Computed values

Sc6RuP2(10-10) in P-62m, film 6.2 angstroms in thickness | HSEsol+SOC (remark: doubtful: it includes the strain energy of another functional's geometry) | surface energy: 1.05 J/m2
CdSiPAs in Cc | r²SCAN | volume: 22.5 Å³/atom
Ba2In in Pnma, (100) surface, 11.7 Å film | r²SCAN | work function: 2.14 eV
MgZn2O3, (10-10) film, about 10 Å thick ({211} on the underlying cubic axes), with Sn for the outermost Zn | GGA-PBEsol | electron affinity: 4.21 eV
Rh2AgGa2 in P4/mbm, neutral gallium-site vacancy, cell size N_atoms = 30 | r²SCAN | mean outward shift of the defect site's first shell of neighbours: -0.056 Å | largest shift of a host atom: 0.159 Å
Ir3Sn7 in Im-3m, nickel-on-iridium substitution, substituted fraction x = 1/12 | r²SCAN | substitution energy: 1.30 eV
W2Ir3Zn in P4/mmm, lithium-on-zinc substitution, substituted fraction x = 1/4 | rev-vdW-DF2 | density of states within about 0.4 eV of the Fermi level: 0.523 states/eV per atom
ordered GaAs0.6Sb0.4 in I-4m2 | HSE06 | volume: 25.3 Å³/atom